Calculations on tetragonal Mo3Si4 (space group I4/mmm, #139) with MACE-MPA-0 (machine-learned potential) yield an atomic volume of 14 Å3/atom.

Calculations on RbCdSbBr6 (space group P312) with PBEsol yield an atomic volume of 37 Å3/atom.

Calculations on MgHg3SeTe3 (space group Pmm2) with MACE-MPA-0 (machine-learned potential) yield an atomic volume of 35 Å3/atom.

With PBEsol, we obtain for tetragonal ZrMnPt2 (space group I4/mmm, #139) an atomic volume of 16 Å3/atom.

With r²SCAN, we obtain for InGaAl4P2As4 (space group C2/m) an atomic volume of 18 Å3/atom.

With r²SCAN, we obtain for rhombohedral LaY2Fe9 (space group R-3m, #166) an atomic volume of 16 Å3/atom.

With N12, we obtain for monoclinic Sn2Ge5C (space group Pm, #6) an atomic volume of 22 Å3/atom.

With r²SCAN, we obtain for monoclinic Al2SSe2 (space group Cm, #8) an atomic volume of 24 Å3/atom.